Computed values

At the DFT-PBE level, CuLi3S2 (Ibam) shows a formation energy per atom of -1.06 eV per atom.

At the r²SCAN+rVV10 level, CsSnF3 (cesium tin fluoride) (Cmcm) shows a bulk modulus of 22 GPa.

At the DFT-HSE06 level, LiGeCl3 (P63) shows a computed Eg (direct) of 4.21 eV.

According to DFT-r2SCAN, Gd2CoGe2 (C2/m) has a magnetic moment per atom of 0.00 μB/atom.

According to a test of r²SCAN+U+rVV10's magnetic order (no splitting calculated), CoSO4·H2O (C2/c) has a mean AM spin splitting at the HSE06 level of 0.000 eV.

According to DFT-r2SCAN, CaLuY3Si3O13 (P63) has a computed energy band gap of 5.40 eV.

At the r²SCAN+U level, Cr5K2O10 (C2/m) shows a V/N of 11.3 A^3/atom.

According to r²SCAN+rVV10, Cs2CuFeC6N6 (Fm-3m) has a V/N of 16.8 A^3/atom.

According to r²SCAN+rVV10, Mn2CsPSe (I4mm) has a V/N of 25.2 A^3/atom.

According to DFT-PBE, ordered BaI1.6Cl0.4 (C2/m) has a formation energy per atom of -1.97 eV per atom.

According to r²SCAN+U, Tl3NiCl5 (Cmcm) has a maximum on-site magnetic moment of 1.65 Bohr magnetons, a volume magnetization μ0M of 0.00 T and a min(E_non-FM) − EFM of -7 meV per magnetic atom.

At the DFT-HSE06 level, NBrCl4 (R3m) shows a computed energy band gap of 2.97 eV.

According to r²SCAN+U, Cl (chlorine) (Cmce) (spin polarization neglected) has a density of 2.11 g/cm3. As measured, Cl2 (solid, Cmce) has a density of 2.03 g/cm³ (solid state).

At the DFT-HSE06 level, CsLaW2O8 (cesium lanthanum double tungstate) (P4/nnc) shows a computed Eg (direct) of 6.13 eV, a density of 6.02 g/cm3 and an E_compound − E_competing phases of -28 meV/atom.

According to r²SCAN+U, Fe2O3 (iron(III) oxide) (P-1) has a magnetic moment per atom of 0.00 μB/atom. In experiments on Fe2O3 (maghemite), the saturation moment per atom is 0.476 μB (powder).

According to DFT-r2SCAN, Ta6Ni7Ir2Pt5 (C2/m) has a formation energy per atom of -0.54 eV per atom.

According to r²SCAN+rVV10, BiSI (bismuth sulfoiodide) (I41md) has a magnetic moment per atom of 0.00 μB/atom.

At the r²SCAN+U level, ReCoF6 (R-3) shows a computed Eg (direct) of 2.82 eV.

At the DFT-HSE06 level, RbAlW2O8 (rubidium aluminum tungstate) (P-3m1) shows a computed energy band gap of 6.31 eV.

According to r²SCAN+rVV10, K2Mn4As3F (I-4m2) has a magnetic moment per atom of 0.00 μB/atom.

At the DFT-r2SCAN level, O3-cobalt dioxide shows a formation energy per atom of -1.00 eV per atom.

According to DFT-r2SCAN, LaTlLi2O4 (I-42m) has a computed energy band gap of 2.31 eV.

At the DFT-r2SCAN level, BaTe3 (barium tritelluride) (P-421m) shows a density of 5.96 g/cm3, an E_compound − E_competing phases of 6 meV/atom and a cohesive energy per atom of 3.28 eV per atom.

According to r²SCAN+U, Cs3NiO4 (P-1) has a V/N of 22.4 A^3/atom.

At the DFT-r2SCAN level, CdRuYH6 (R3m) shows a H s partial density of states at the Fermi level of 0.027 per eV per atom of any kind.

According to DFT-r2SCAN, Li3CaF5 (Cmcm) has a bulk modulus of 69 GPa.

At the DFT-HSE06 level, AlZn4P (F-43m) shows a computed Eg (direct) of 2.74 eV, a density of 1.59 g/cm3 and an E_compound − E_competing phases of 562 meV/atom.

According to DFT-HSE06, CuKF2 (I41/amd) has a V/N of 17.4 A^3/atom.

According to DD-RSH-CAM, LiBH4 (lithium borohydride) (P21) has a computed DD-RSH-CAM Eg(min. direct) − Eg(fundamental) of 0.38 eV.

At the DFT-r2SCAN level, AgKTe (P4/nmm) shows a computed energy band gap of 1.29 eV.

At the r²SCAN+rVV10 level, HgCuRb2Br6 (C2/c) shows a formation energy per atom of -1.07 eV per atom.

According to DFT-HSE06, AgK2BSe4 (P-1) has a computed Eg (direct) of 2.19 eV.